First-principles data

Formula	System	Functional	Remark	C_Q(¹⁷O) [MHz]
amorphous Ga-Zn-O with Ga:Zn = 1:2	O atom (bonded to 1 Ga and 2 Zn at 1.87 to 2.06 Å), defect-free, melt-quenched sample 7	HSE06 on r2SCAN geometries	such values missed their lab check; a learned potential made the glass	-3.24
amorphous In-Ga-Zn-O (In:Ga:Zn = 2:3:1)	O atom (bonded to 1 In and 2 Ga; 3.63 Å from the defect) at interstitial H (charge -1; as a hydroxyl; nearest metals In at 2.6 Å, In at 2.7 Å, In at 2.7 Å, In at 2.8 Å and In at 2.9 Å)	LAK on r2SCAN geometries	such values missed their lab check; a learned potential made the glass; it may ionize in a larger cell; metals trap two of the electrons, and in HSE06 such forms are almost never as stable as charge +1; includes a lasting rearrangement of the glass	4.72